First-principles data

At the HSE06@PBE level, a (11-20) thin film of GaAlPSb (film thickness ~8 Å, plane indexed on the ordered lattice, Bi replacing the outermost Sb atoms) shows an ionization potential of 5.07 eV. According to PBEsol, the (100) surface of VNbS4 [Cmmm] (8.2 Å film) has a mean distance to the nearest neighbour of 2.304 Å, a distance between the film's outermost nuclei of 7.828 Å and a shortest distance between two atoms of 2.213 Å. According to SevenNet-0 (machine-learned potential), lithium tetrafluoroaluminate [P-43m] has a formation energy of -3.22 eV per atom. According to PBEsol, HfWN2 [P-6m2] has a formation energy of -1.12 eV per atom. According to r²SCAN, Ca3Ag3PSb2 [P-6] has a formation energy of -0.82 eV per atom. At the PBE level, the (010) facet of tantalum pentoxide [Pmmn] (13.1 Å thick film) shows an electron affinity of 4.57 eV. In the lab, Ta2O5 (phase not stated) shows an electron affinity of 3.2 eV. According to PBE, Lu2YN3 [Immm] has a calculated widest gap near the Fermi level of 0.248 eV. According to LDA, an antimony dopant on a germanium site (Sb_Ge) (next to 1 Si and 3 Sn) in Sn2SiGe3 [P3m1] (1 of 12 replaced) has a density of states within about 0.4 eV of the Fermi level of 0.146 states/eV per atom. According to r²SCAN, a germanium dopant on an aluminum site (Ge_Al) in scandium aluminate [R32] (1 of 8 replaced) has a net spin moment of the cell of 0.999 μB and a largest spin moment on one atom of 0.325 μB. According to PET-OMAD-S (machine-learned potential), the (100) facet of Ga2AlP3 [I-4m2] (5.8 Å thick film) has a surface energy of 0.97 J/m². At the vdW-DF-C09 level, a nanosheet of SnGeS2Se2 [Pm] (number of layers: 3) shows a calculated smallest direct gap of 0.340 eV. According to MACE-MPA-0+D3(BJ) (machine-learned potential), SnGe2SiO8 [Pmmm] has a shear modulus (Hill average) of 122.5 GPa, a Young's modulus (Hill average) of 309.8 GPa, a highest zone-centre vibration of the computed cell of 875.2 cm⁻¹, a Poisson's ratio (Hill average) of 0.265, a longitudinal speed of sound in a polycrystal of 8.062 km/s and a transverse speed of sound in a polycrystal of 4.561 km/s. At the HSE06 level, a nanosheet of beta-zirconium nitride chloride (1-layer) shows an ionization potential of 7.33 eV. At the WC level, Sr3Si6N2O12 [P-3] shows a mean electron effective mass of 0.46 electron masses. According to PET-MAD-S 1.6+D3(BJ) (machine-learned potential), InAlAsSb [Pmn21] has a formation energy of -0.32 eV per atom. At the PBE level, B1 scandium nitride shows a formation energy of -1.93 eV per atom. Measurements on it find a formation enthalpy of -285 kJ/mol, or -1.48 eV/atom (298 K). According to r²SCAN, the (11-20) facet of CuPt-ordered InGaSb2 [R3m] (4.5 Å thick film) has a surface energy of 0.39 J/m². At the r2SCAN+D3(BJ) level, the (10-10) facet of wurtzite magnesium telluride (8.0 Å thick film) shows an electron affinity of 3.08 eV. At the PET-MAD-S 1.6+D3(BJ) (machine-learned potential) level, the (010) facet of GaBAl2As2Sb2 [Cm] (8.0 Å thick film) shows a surface energy of 0.81 J/m². At the PBEsol level, a neutral vacant zinc site (Va_Zn) (site 3 of 3) in Cd3Zn3S5Se [P3m1] (36-site supercell) shows a mean outward shift of the defect site's first shell of neighbours of 0.041 Å and a largest shift of a host atom of 0.254 Å. According to PBE, the (100) facet of AgCoAl [I4mm] (4.3 Å thick film) (remark: doubtful: it includes the strain energy of another functional's geometry) has a surface energy of 1.74 J/m². According to PBEsol, Zn3CdTe4 [Pm-3m] has a volume of 23.7 Å³ per atom. At the WC level, Sc3AlIn2N6 [C2/m] (remark: doubtful: it includes the strain energy of another functional's geometry) shows an energy of mixing from ScInN2 and ScAlN2 in the C2/m structure of 11.51 meV/atom. At the HSE06 level, the (100) facet of LiP5 [Pna21] (5.3 Å thick film) shows an electron affinity of 3.64 eV.